Simulation summary

GGA-PBEsol gives Zn4S3Te [Pm] a min. optical phonon freq. at Γ (imag. as negative) of 46.20 cm⁻¹.
DFT-LDA gives CoAl₂ [Fm-3m, No. 225] a min. optical phonon freq. at Γ (imag. as negative) of 287.6 cm⁻¹.
r²SCAN predicts that Fe₂AuPdNi₄ [P4/mmm, No. 123] has a min. optical phonon freq. at Γ (imag. as negative) of 109.4 cm⁻¹.
MACE-MPA-0 (machine-learned potential) gives Sr₈NbRuO₁₂ [R-3, No. 148] a min. optical phonon freq. at Γ (imag. as negative) of 77.32 cm⁻¹.
HSE12s+SOC predicts that PtPd₂Au [P4/mmm, No. 123] has a min. optical phonon freq. at Γ (imag. as negative) of 77.11 cm⁻¹.
DFT-LDA predicts that COS (carbonyl sulphide) [R3m, No. 160] has a min. optical phonon freq. at Γ (imag. as negative) of 116.2 cm⁻¹.
PET-OMAD-S (machine-learned potential) gives Sr₂IrPt₃In₄ [P-4m2, No. 115] a min. optical phonon freq. at Γ (imag. as negative) of 20.61 cm⁻¹.
BEEF-vdW gives CrCu₃ [Pm-3m, No. 221] (remark: not the ground state) a min. optical phonon freq. at Γ (imag. as negative) of 149.7 cm⁻¹.
MACE-MPA-0 (machine-learned potential) gives HfTi₂PdNi₃As₄ [Pm, No. 6] a min. optical phonon freq. at Γ (imag. as negative) of 82.70 cm⁻¹.
PET-MAD-S 1.6+D3(BJ) (machine-learned potential) gives C16H10O4S10 [P-1] a min. optical phonon freq. at Γ (imag. as negative) of 38.67 cm⁻¹.
MACE-MPA-0 (machine-learned potential) predicts that TiCo₂Sn [P4/mmm, No. 123] (ε_biax = +1% in the (001) plane) has a min. optical phonon freq. at Γ (imag. as negative) of 125.8 cm⁻¹.
GGA-PBEsol predicts that Sr₂Ir₂Al₇Cd [P2/m, No. 10] has a min. optical phonon freq. at Γ (imag. as negative) of 60.62 cm⁻¹.
PET-OMAD-S (machine-learned potential) predicts that B₆N₅Sb [Cm, No. 8] has a min. optical phonon freq. at Γ (imag. as negative) of -247.9 cm⁻¹.
DFT-LDA gives Sr₂Ir [C2/m, No. 12] a min. optical phonon freq. at Γ (imag. as negative) of 46.97 cm⁻¹.
DFT-LDA predicts that FeCo₂Ga [P4/mmm, No. 123] has a min. optical phonon freq. at Γ (imag. as negative) of 123.4 cm⁻¹.
PET-MAD-S 1.6 (machine-learned potential) gives ZrMoSn₂S₈ [C2/m, No. 12] a min. optical phonon freq. at Γ (imag. as negative) of 40.20 cm⁻¹.